1. Nd3Sb5O12 [#217]: r2SCAN (remark: signs depend on the cell's orientation) piezoelectric coefficient e14 0.26 C m⁻²